Calculations on a Zn atom (bonded to 5 O; 3.57 Å from the defect) at interstitial H (charge -1; as H on metal; nearest metals Zn at 1.6 Å, Ga at 1.9 Å, Ga at 2.7 Å, Zn at 2.7 Å and Zn at 3.6 Å) in amorphous In-Ga-Zn oxide (In:Ga:Zn = 1:3:2) with r²SCAN (remark: such values missed their lab check; a learned potential made the glass; usually not the lowest form at this charge) yield a ⁶⁷Zn C_Q of -10.9 MHz and a η$_Q$ of 0.12.
With r2SCAN+rVV10//rev-vdW-DF2, we obtain for the reaction Zr(N(CH3)2)2(Cp)* → Zr(N(CH3)2)2* + (Cp)* on Al-terminated D023-ZrAl3(110) (remark: the same calculation in rev-vdW-DF2 missed its lab check; the saddle has no imaginary mode on a rigid slab) an activation barrier relative to the adsorbed reactant of 2.56 eV.
With r2SCAN+rVV10, we obtain for P42/nmc-phase Hf$_{0.25}$Zr$_{0.75}$O$_2$ whose cation sites are 6.25% Ga and whose O sites are 1.56% vacant, the vacancies compensating the dopant (stress-free, one quasi-random Zr23Hf7Ga2O63 cell) an effective number of nearest neighbors of O of 3.2 and a mean bond length around O of 2.125 angstrom.
With HSE06, we obtain for a C-for-As substitution paired with an As vacancy in As1 Ga1 (net spin 1 μB at charge -1 and 0 μB at charge -2) (remark: one charge is never the lowest (negative U); the pair isn't bound at some charges; one vibration describes it poorly; such barriers missed their lab check, and real ones can be far lower) a classical activation energy for electron capture at charge -1, from the CC diagram of 0.07 eV, a Marcus barrier for electron capture in charge state -1 of 0.05 eV and a Marcus barrier for hole capture in charge state -2 of 0.15 eV.
Calculations on a Ga atom (bonded to 4 O; 3.49 Å from the defect) at an O vacancy with one H 2.6 Å away (charge -1; as H on metal; the missing O was bonded to 3 Ga; the metals nearest to the vacant site are Ga at 1.4 Å, Ga at 1.6 Å, Ga at 2.2 Å, Ga at 3.4 Å and Zn at 3.4 Å) in non-crystalline Ga-Zn oxide of metal composition Ga:Zn = 2:1 with r²SCAN (remark: not checked against measurements; a learned potential made the glass; metals trap two of the electrons; without the cell's charged background, about 0.2 eV higher per unit of positive charge; with the core hole its sign may differ) yield an initial-state Ga 1s core-level binding energy shift relative to the Ga average in the defect-free film of -0.10 eV and an initial-state gallium 1s core-electron binding energy minus that of the same atom without the defect of -0.31 eV.
Calculations on a (Si2Ga)≡N• dangling bond near the Si$_3$N$_4$/polar Al$_{0.25}$Ga$_{0.75}$N interfaces (1.4 Å into the amorphous Si3N4 from interface 1, the metal face, (0001), of Al0.25Ga0.75N against Si3N4, total charge 0, reaction: N-H → bare N + H on a nearby anion) with r²SCAN (remark: one path at one site in one model; a route with other bond changes is lower; not checked against measurements) yield a ΔE‡ (forward) of 1.28 eV and a reverse activation energy of 0.30 eV.
With HSE06, we obtain for a Cr-for-La substitution in hexagonal La$_2$O$_3$ [P$\bar{3}$m1] (charge -2, spin 5/2, about C1 symmetry, nucleus: O with 4 La at 2.33 to 2.65 Å, 2.89 Å from the atom with the most spin) (remark: this charge is never the stable one; the ground state is unsure) a ¹⁷O A$_{iso}$ of -4.41 MHz, an anisotropic ¹⁷O hyperfine coupling constant b (A∥ = a + 2b) of -1.13 MHz, an eQV_zz/h at the ¹⁷O nucleus of -1.71 MHz, a quadrupolar asymmetry parameter η$_Q$ of 0.08, a local spin population from Voronoi analysis of 0.062 electrons and an atomic s spin population ρ$_s$ (PAW sphere) of 0.003 electrons.
Calculations on a free-standing (111) slab of monoclinic (P21/c) Hf$_{0.5}$Zr$_{0.5}$O$_2$ with 6 cation layers (Hf and Zr in alternate planes, bare, doped with 2 Gd for Hf and 1 O vacancy per 49 Å² cell, dopants in the outermost cation layer) with r2SCAN+rVV10 (remark: not checked against measurements; the k-mesh can miss a band edge; 4f levels left out) yield an ionization energy of the surface near the dopants of 6.66 eV, an ionization energy (IE) on the side opposite the dopants of 7.02 eV, a depth of the conduction band minimum below the vacuum level of the face near the dopants of 2.52 eV, an E$_{vac}$ − E$_{CBM}$ at the far surface of 2.88 eV and a theoretical E$_{gap}$ (counting any surface states) of 4.14 eV.
Calculations on a C atom (bonded to 3 H and N; one of 8 alike) of intact adsorbed Hf(NMe2)4 on bare InP(110) surface (coverage 0.68 per nm²) with r2SCAN+rVV10 yield a smallest bonded C–H distance of 1.09 angstrom, a longest C–H bond of 1.10 angstrom, an internuclear distance of the carbon-nitrogen bond of 1.47 angstrom and a vertical distance above the highest heavy atom of the adsorbate-free surface of 1.9 angstrom.
With G0W0@ωB97X-D3(BJ)//ωB97X-D3(BJ), we obtain for gaseous Ti(CH2SiMe3)Cl3 (name: trichloro(trimethylsilylmethyl)titanium) (remark: not checked against measurements) a binding energy of occupied level 7 counted down from the HOMO, degenerate levels counted once of 12.5 eV, a binding energy of occupied level 8 counted down from the HOMO, degenerate levels counted once of 13.0 eV, a binding energy of occupied level 9 counted down from the HOMO, degenerate levels counted once of 13.5 eV, a binding energy of occupied level 10 counted down from the HOMO, degenerate levels counted once of 13.8 eV, a binding energy of occupied level 11 counted down from the HOMO, degenerate levels counted once of 14.1 eV and a binding energy of occupied level 12 counted down from the HOMO, degenerate levels counted once of 14.5 eV.
Calculations on aqueous [WO2F2(OH)2]³⁻ (octahedral, doublet) with ωB97M-V/SMD//B3LYP-D4 with no outer waters yield an IAO charge on W of 1.85 e, a mean q$_{IAO}$ per F ligand of -0.75 e, an IAO charge per coordinated OH group (avg.) of -0.64 e, an IAO atomic charge averaged over the oxo O atoms of -1.04 e, an IAO partial charge of the most positively charged hydrogen atom of 0.362 e and a spin density condensed to the tungsten atom of 0.85.
Calculations on a C-for-O substitution paired with a Si-for-Hf substitution in m-HfO$_2$ (charge -1, spin 1/2, on the O site with 4 Hf at a mean 2.20 Å, about C1 symmetry, nucleus: C with 1 Si at 1.85 Å and 3 Hf at 2.33 to 2.51 Å, part of the defect and with the most spin) with r2SCAN on HSE06 geometries (remark: this charge is never the stable one) yield a local spin population from Voronoi analysis of 0.709 electrons.
Calculations on the transfer of one hydrogen atom from SiH$_3$Cl* to the surface, leaving SiH$_2$Cl*, on Cl-modified CoSi(100) (Co/Si-terminated, 8.5 preadsorbed Cl/nm²) (1.17 nm² cell) with r2SCAN+rVV10//rev-vdW-DF2 (remark: the same calculation in rev-vdW-DF2 missed its lab check on clean surfaces' barriers; the surface itself rearranges; the slab's lower magnetic state isn't used) yield a transition-state level on the energy profile, with the gas-phase reactant as zero of 0.43 eV.
Calculations on the saddle-point geometry for F migrating into the stepped Mo(321) surface (the most weakly bound atom of an adsorbed layer of 10.8 F atoms/nm² (6 per cell), with the others left on the surface, between its most stable site on the surface and that up to 2.15 Å deep) with rev-vdW-DF2 yield a maximum displacement d$_{max}$ of any host atom in response to all F in the supercell of 0.84 angstrom and an energy cost of the host-lattice distortion caused by all F atoms in the cell together of 3.11 eV.
With ωB97X-D3(BJ), we obtain for gaseous WOCl4(thf)⁺ (doublet, cation of: tetrachlorooxo(tetrahydrofuran)tungsten) an integrated spin density on the monoatomic O ligand of the central W (Hirshfeld partitioning) of 0.00, a minimum Hirshfeld atomic spin population ρ$_s$(Cl) of 0.00, a highest Cl Hirshfeld spin population of 0.60 and a Hirshfeld spin population on the tetrahydrofuran ligand of 0.00.
Calculations on one P atom on free-standing pristine monolayer 1H-WSe2 (where it lands) with rev-vdW-DF2 on r2SCAN+rVV10 geometries yield a net spin moment of 1 μB.
Calculations on the band of the Si-C stretch of CH3 bonded to Si (one mode per cell) at the reacting site before the step SiMe3* → SiMe2* + Me* (earlier: SiMe3(NMe2) dissociates at its bond to NMe2) on clean Ru(0001) surface (1.0 nm² cell) with r2SCAN+rVV10 (remark: such values missed their lab check in r2SCAN+rVV10) yield a vibrational frequency in the harmonic approximation of 661 cm^-1.
With r²SCAN, we obtain for an O atom (bonded to 1 In, 1 Ga and 1 Zn; 2.66 Å from the defect) at an O vacancy holding one H (charge -1; as H on metal; the missing O was bonded to 1 Ga and 3 Zn; nearest metals Zn at 1.5 Å, Ga at 1.7 Å, Zn at 2.0 Å, Zn at 2.3 Å and Ga at 3.4 Å) in non-crystalline In–Ga–Zn oxide with [In]:[Ga]:[Zn] = 1:3:6 (remark: such values missed their lab check; a learned potential made the glass; metals trap two of the electrons, and in HSE06 such forms are almost never as stable as charge +1) a ¹⁷O QCC (C_Q) of 5.07 MHz and a η$_Q$ of 0.66.
With HSE06, we obtain for interstitial O atom in the vicinity of the a-HfO$_2$/a-In$_2$O$_3$ interface (1.7 Å into the amorphous HfO2 from interface 2, bonded to 2 In + 1 O at charge +2, bonded to 2 Hf + 1 In at charge -2, Fermi level at the VBM of amorphous In2O3, against O2 molecules) (remark: one site in one model; includes a wider rearrangement of the stack; the defect moves or rebonds away from this site; not converged with the cell's size; not checked against measurements) a formation energy, charge state -2 of 4.20 eV.
With RPBE, we obtain for Ti substituting for W at the coincidence interface of tetragonal WSi2(110) with N-terminated TiN(111) (one solute atom per 0.71 nm², matched at 4:9 surface cells, rotated by 0.2°, TiN strained by 1.2% and 0.4%) (remark: not checked against measurements; an idealized interface, with no sites tried inside the TiN) a segregation energy at the most stable site, relative to a substitutional site in bulk WSi$_2$ (negative = favorable segregation) of -1.96 eV.
With RPBE//r2SCAN+rVV10, we obtain for the reaction O-Zr(NEtMe)3* + H2O + H2O → O-Zr(NEtMe)2(OH)* + HNEtMe + H2O (co-reactant's ligand exchange; following O-H* + Zr(NEtMe)4 → O-Zr(NEtMe)3* + HNEtMe; the grafted Zr is bonded to one O and one OH of the surface) on hydroxylated α-cristobalite SiO$_2$(101) (single silanols, 4.9 OH/nm²) (1.63 nm² cell) (remark: not checked against measurements) an energy of co-adsorbing both molecules before reaction, negative if bound of -0.60 eV and an energy of reaction ΔE$_r$ at the most favourable site studied (reactants and products both separated) of -1.23 eV.
Calculations on a Ta-for-Hf substitution paired with an O vacancy in ordered Hf$_{0.5}$Zr$_{0.5}$O$_2$ [Pc] (polar orthorhombic phase, Hf and Zr in alternate (001) planes, charge -2, spin 1/2, on the O site with 1 Hf and 2 Zr at a mean 2.11 Å, about C1 symmetry, nucleus: O with 2 Zr at 2.03 to 2.16 Å and 1 Hf at 2.09 Å, 3.61 Å from the atom with the most spin) with HSE06 yield a ¹⁷O A$_{iso}$ of -6.26 MHz, an anisotropic ¹⁷O hyperfine coupling constant b (A∥ = a + 2b) of -2.32 MHz, a local spin population from Voronoi analysis of 0.026 electrons, an atomic s spin population ρ$_s$ (PAW sphere) of 0.001 electrons and a p contribution to the site's PAW-sphere spin magnetisation of 0.008 electrons.
With r2SCAN on r2SCAN+rVV10 geometries, we obtain for the reaction Si-N + H2S → Si-SH + H-N of one molecule with one Si-N bond in amorphous phase of Si$_2$N$_2$O (at one 1.75 Å bond picked as typical, with the attacked Si bonded to 1 O and 3 N, and the leaving N to 3 Si at angles of 87° and 134° to the bond) (remark: the same calculation in r2SCAN+rVV10 missed its lab check on reaction energies; a learned potential made the glass; the attacked bond doesn't fully break) a reaction energy relative to the gas-phase molecule and the pristine glass (negative = exothermic) of 3.10 eV.
Calculations on HF-induced B–O bond rupture in aqueous solution for the borosilicate glass model B(OH)$_2$-OSi(OH)$_3$ (1 further explicit water, etchant at 1 mol/L, associative path) with ωB97M-V/SMD//B3LYP-D4 (remark: this method missed its lab check) yield a Gibbs free energy of association of the separated reactants into the reactant complex at 25 °C of 18.6 kJ mol⁻¹, a ΔG at 25 °C from the separated reactants to the first transition state (B–F bond formation with hydrogen transfer) of 54.1 kJ mol⁻¹, a free energy of intermediate 1 (adduct) at 25 °C with respect to the separated reactants of 52.8 kJ mol⁻¹, a Gibbs free energy change from the isolated reactants to the second transition state (hydrogen transfer) at 25 °C of 66.5 kJ mol⁻¹, a second-intermediate free energy referenced to the free reactants (adduct, 25 °C) of 15.4 kJ mol⁻¹ and a free energy of the third transition state (2 hydrogen transfers) relative to the isolated reactants at 25 °C of 52.9 kJ mol⁻¹.
With RPBE//r2SCAN+rVV10, we obtain for the etch step *GaF + HF(g) → *GaF-F + H (on 1 O), where F is shared with Ga (HF splitting its H-F bond; once the site has reacted with 1 HF) on clean (010) face of beta-Ga$_2$O$_3$ (1.37 nm² cell) (remark: not checked against measurements; a surface atom is also pulled from its site; the surface is metastable, as it has a lower form) a ΔE$_{rxn}$ from isolated reactants to product of -0.93 eV.
With PBEsol, we obtain for Zr diffusion along the coincidence interface of Rh(111) with Ti-terminated TiN(111) (matched at 16:13 surface cells, rotated by 13.9°, TiN strained by -0.4% and -0.4%) (remark: the same calculation in r2SCAN missed its lab check; an idealized interface; metastable, as the host can rebuild around the defect) an E$_m$ of the Zr–vacancy complex on Rh sites, ∥ [$\bar{1}$01] of 2.11 eV and an E$_m$ of the Zr–vacancy complex on Rh sites, ∥ [1$\bar{2}$1] of 2.11 eV.
With PBEsol on r2SCAN+rVV10 geometries, we obtain for a free-standing (001) slab of monoclinic (P21/c) Hf$_{0.5}$Zr$_{0.5}$O$_2$ with 6 cation layers (Hf and Zr in alternate planes, 2×1 cell, bare, doped with 1 La for Hf and 1 F for O per 53 Å² cell, dopants in the second cation layer at the face with the lower vacuum level before doping) (remark: the same calculation in r2SCAN+rVV10 missed its lab check) a La segregation energy with respect to the middle of the slab (negative values favour segregation) of -0.418 eV per La.
Calculations on a Si atom (in Cl3Si; bonded to 3 Cl, and to O of the surface) of reacted SiCl4 (split into Cl3Si (on O) and Cl (on Al)) on hydroxylated α-Al$_2$O$_3$(1$\bar{1}$02) (4.1 terminal OH/nm², 4.1 bridging OH/nm²) (coverage 0.82 per nm²) with HSE06 ΔSCF on r2SCAN+rVV10 geometries (remark: not checked against measurements; other products may be lower) yield a Si 2p3/2 binding energy shift relative to Si bonded to 4 Cl in gas-phase SiCl$_4$ of -0.74 eV.
With r²SCAN, we obtain for Sn substituting for Al at the Σ3 (111)[1$\bar{1}$0] symmetric tilt grain boundary in IrAl with the CsCl structure (one solute atom per 0.62 nm²) (remark: not checked against measurements) a segregation energy at the most stable site, relative to a substitutional site in bulk IrAl (negative = favorable segregation) of -2.63 eV.
With G0W0@ωB97X-D3(BJ)//ωB97X-D3(BJ), we obtain for gaseous PMe2Ph (name: dimethyl(phenyl)phosphine) a binding energy of occupied level 1 counted down from the HOMO, degenerate levels counted once of 8.3 eV, a binding energy of occupied level 2 counted down from the HOMO, degenerate levels counted once of 9.2 eV, a binding energy of occupied level 3 counted down from the HOMO, degenerate levels counted once of 9.6 eV, a binding energy of occupied level 4 counted down from the HOMO, degenerate levels counted once of 11.3 eV, a binding energy of occupied level 5 counted down from the HOMO, degenerate levels counted once of 11.7 eV and a binding energy of occupied level 6 counted down from the HOMO, degenerate levels counted once of 12.3 eV.
Calculations on F migration by the interstitial mechanism in TaB2 [P6/mmm] (in the fastest direction, within the (001) plane, under 1 bar of F2, as if the solution stayed dilute and no compound formed) with r2SCAN+rVV10 + harmonic transition-state theory on rescaled r2SCAN geometries and vibrations (remark: not checked against measurements; the real crystal is probably full of vacancies, unlike this ideal one) yield a log₁₀ of the permeability Φ (atoms m⁻¹ s⁻¹) at 100 °C of -30.9, a log₁₀ of the permeability Φ (atoms m⁻¹ s⁻¹) at 400 °C of -9.3 and a log₁₀ of the permeability Φ (atoms m⁻¹ s⁻¹) at 800 °C of 0.8.
With rev-vdW-DF2 on r2SCAN+rVV10 geometries, we obtain for one CH4 molecule in amorphous phase of As$_2$Se$_3$ (at one cell's bottleneck, in a ring of 6 As and 5 Se atoms, centred 2.08 Å from the nearest atom of the undisturbed glass, closest contact H to As 2.60 Å) (remark: not checked against measurements; a learned potential made the glass; one of the path's saddles is unconfirmed, so the barrier may be too low; a lower path may be missing) an E$_a$ for permeation (highest transition state on the easiest route through the glass vs. the free gas) of 1.13 eV and a diffusion barrier (highest point on the lowest-barrier path through the glass, relative to the lowest-energy site) of 1.12 eV.